Task: estimate the r2SCAN meta-GGA result for CdGeN2 in Pna21.
Answer: modulus of rigidity 76 GPa and E-modulus 196 GPa

Q: What does r²SCAN+rVV10 give for a film of AgCu2PS4 (010) on CuGaS2 (101)?
A: The W_sep is 0.512 J m-2, the closest atomic contact across the interface is 2.23 Å and the interface dipole (ID) is -0.217 eV.

Q: What does a dielectric-dependent hybrid with spin–orbit coupling give for the BaTiO3/LaScO3 interface on a (001) BaTiO3 substrate (remark: this method failed a lab check: barrier for electrons)?
A: The CBO (second layer relative to the first layer) is 2.80 eV.

Q: What does r²SCAN+rVV10 with HSE06 band edges give for Ni (001)/baddeleyite-type HfO2 (−111)?
A: The n-SBH is 2.06 eV.
In the lab, Ni on HfO2 shows a Schottky barrier for electrons of 3.4 eV (ALD film on (100) Si, internal photoemission).

Task: estimate the r²SCAN+rVV10 result for Ia-3 Y2O3(110) on F-43m SiC(110).
Answer: W_sep 1.99 J m-2, closest atomic contact across the interface 1.69 Å and interface dipole (ID) -2.94 eV

Task: estimate the r²SCAN+rVV10 with HSE06 band edges result for P-3m1 Ta2C(0001) on P4/nmm NaMgAs(101), fit 4 (remark: this method failed a lab check: a barrier's change between two metals on one substrate).
Answer: n-SBH 0.444 eV and p-SBH 1.31 eV

Q: What does r²SCAN+rVV10 give for RuAl (110)/LiYF4 (112) (remark: this method failed a lab check: a work of adhesion's change between two substrates)?
A: The W_sep is 0.510 J m-2, the adhesion energy W_ad (capped at twice the metal's surface energy) is 0.506 J m-2 and the contact angle is 144 degrees.

Task: estimate the HSE06 with r²SCAN's spin-orbit shift result for a vertical WSe2/MoTe2 heterostructure of monolayers.
Answer: theoretical bandgap of the bottom layer 1.37 eV and theoretical bandgap of the top layer 1.72 eV

Task: estimate the r²SCAN+rVV10 result for a film of W5Si3 (110) on Ag2BaSnS4 (001) (remark: this method failed a lab check: work of separation).
Answer: W_sep 1.99 J m-2

Task: estimate the r2SCAN meta-GGA result for LaTc2Ge2 (lanthanum technetium germanide) in I4/mmm.
Answer: theoretical band gap 0.00 eV

Q: What does r²SCAN+rVV10 give for a film of Zr (0001) on NaRhO2 (0001)?
A: The closest atomic contact across the interface is 3.59 Å and the interface dipole (ID) is 2.58 eV.

Q: What does r²SCAN+rVV10 give for a film of hexagonal NbN (10-10) on InPS4 (100)?
A: The closest atomic contact across the interface is 3.07 Å and the interface dipole (ID) is 0.276 eV.

Q: What does r²SCAN+rVV10 with HSE06 band edges give for Ge2Sb2Te5 (0001) with a Zn2SiO4 (21-31) overlayer?
A: The VBO (film relative to the substrate) is -2.56 eV and the CBO (film relative to the substrate) is 1.96 eV.

Task: estimate the r²SCAN+rVV10 result for monolayer GeSe on Bi(01-12).
Answer: unrelaxed work of separation W_sep 0.442 J m-2, interface distance d 3.23 Å, work function Φ of the contact 4.16 eV and vacuum level (VL) shift due to the added sheet 0.229 eV

Task: estimate the r²SCAN+rVV10 result for Cmcm BaZnOS(110) on F-43m SiC(110).
Answer: W_sep 3.10 J m-2, closest atomic contact across the interface 1.65 Å and interface dipole (ID) -1.46 eV

Q: What does r2SCAN meta-GGA give for B in Cu at 400 K?
A: The GB segregation free energy is -1.52 eV, the E_seg,min is -1.69 eV and the lattice volume expansion per solute atom is 10.3 Å^3.

Q: What does r²SCAN+rVV10 give for a film of HoMg (110) on Cu2GeS3 (010)?
A: The closest atomic contact across the interface is 2.61 Å and the interface dipole (ID) is -0.969 eV.

Q: What does r²SCAN+rVV10 give for Pm-3m ScPt(111) on Fm-3m ThO2(111)?
A: The closest atomic contact across the interface is 2.03 Å and the interface dipole (ID) is 1.43 eV.

Q: What does r²SCAN+rVV10 give for a film of orthorhombic perovskite BaTiO3 (100) on Si (100)?
A: The closest atomic contact across the interface is 1.68 Å.

Q: What does r²SCAN+rVV10 with HSE06 band edges give for Ge (111) with an Ag2SiS3 (10-1) overlayer, coincidence cell 2?
A: The VBO (film relative to the substrate) is -1.72 eV and the CBO (film relative to the substrate) is 0.120 eV.

Q: What does r2SCAN meta-GGA give for intermetallic TiNiCu in I4mm?
A: The cell volume per atom is 12.6 A^3/atom.

Task: estimate the r²SCAN+rVV10 with HSE06 band edges result for Cu2CdSiSe4 (010) with a CuPN2 (110) overlayer.
Answer: VBO (film relative to the substrate) -0.421 eV and CBO (film relative to the substrate) 1.29 eV

Q: What does r²SCAN+rVV10 give for Ag (111)/BeO (10−10) (remark: this method failed a lab check: a work of adhesion's change between two substrates)?
A: The W_sep is 0.570 J m-2, the adhesion energy W_ad (capped at twice the metal's surface energy) is 0.569 J m-2 and the contact angle is 123 degrees.

Q: What does r²SCAN+rVV10 give for a film of Tl2BeF4 (100) on GeSb2Te4 (0001)?
A: The W_sep is 0.184 J m-2, the closest atomic contact across the interface is 3.24 Å and the interface dipole (ID) is 0.337 eV.